At the LDA level, Ca/Ti co-substituted wurtzite AlN with cation-site fractions of 25% Ca and 25% Ti (no applied stress, one SQS realization with cell contents Al$_{24}$Ca$_{12}$Ti$_{12}$N$_{48}$) (remark: the same calculation in r2SCAN+rVV10 missed its lab check) shows an ε$_∞$,⊥ of 6.01 and an electronic contribution-only relative permittivity ε$_∞$,33, 3 ∥ c of 6.17.
According to PBEsol, wurtzite GaN with Zn on 4.17% of the cation sites and Ta on 2.08% of the cation sites (stress-free, one quasi-random Ga45Zn2TaN48 cell) (remark: the same calculation in r2SCAN+rVV10 missed its lab check) has an ε$_∞$,⊥ of 6.00 and an electronic contribution-only relative permittivity ε$_∞$,33, 3 ∥ c of 6.22.
At the PBEsol level, wurtzite AlN containing 25 at.% antimony relative to total cations (no applied stress, one SQS realization with cell contents Al$_{36}$Sb$_{12}$N$_{48}$) (remark: the same calculation in r2SCAN+rVV10 missed its lab check) shows an ε$_∞$,⊥ of 7.98 and an electronic contribution-only relative permittivity ε$_∞$,33, 3 ∥ c of 8.93.
According to LDA, wurtzite AlN containing 16.7 at.% lutetium relative to total cations ((0001) film, 0% biaxial strain, one Al$_{40}$Lu$_8$N$_{48}$ SQS) (remark: the same calculation in r2SCAN+rVV10 missed its lab check) has an ε$_∞$,⊥ of 4.97 and an electronic contribution-only relative permittivity ε$_∞$,33, 3 ∥ c of 5.18.
According to r2SCAN, Zn/Ti co-substituted wurtzite GaN with cation-site fractions of 8.33% Zn and 8.33% Ti ((0001) film, 0% biaxial strain, one Ga$_{40}$Zn$_4$Ti$_4$N$_{48}$ SQS) (remark: the same calculation in r2SCAN+rVV10 missed its lab check) has an ε$_∞$,⊥ of 5.75 and an electronic contribution-only relative permittivity ε$_∞$,33, 3 ∥ c of 6.06.
At the HSE06 level, wurtzite GaN containing 8.33 at.% yttrium relative to total cations (no applied stress, one SQS realization with cell contents Ga$_{44}$Y$_4$N$_{48}$) (remark: the same calculation in r2SCAN+rVV10 missed its lab check) shows an ε$_∞$,⊥ of 5.24 and an electronic contribution-only relative permittivity ε$_∞$,33, 3 ∥ c of 5.37.
According to r2SCAN+rVV10, wurtzite AlN with Sc on 41.7% of the cation sites, with the dopants filling whole columns along c (stress-free, Al28Sc20N48 cell) (remark: this method missed its lab check) has an ε$_∞$,⊥ of 5.18 and an electronic contribution-only relative permittivity ε$_∞$,33, 3 ∥ c of 5.40.
At the PBEsol level, Mg/Ta co-substituted wurtzite AlN with cation-site fractions of 16.7% Mg and 8.33% Ta ((0001) film, -1% biaxial strain, one Al$_{36}$Mg$_8$Ta$_4$N$_{48}$ SQS) (remark: the same calculation in r2SCAN+rVV10 missed its lab check) shows an ε$_∞$,⊥ of 4.97 and an electronic contribution-only relative permittivity ε$_∞$,33, 3 ∥ c of 5.27.